First-principles data

crystal; symmetry; case; functional; computed band gap [eV]
Cu3Au-type TaIr3; -; -; LDA; 0.00
trigonal AlB2N2P; No. 156; (0001) in-plane biaxial strain of +1.5%; PBE0; 1.82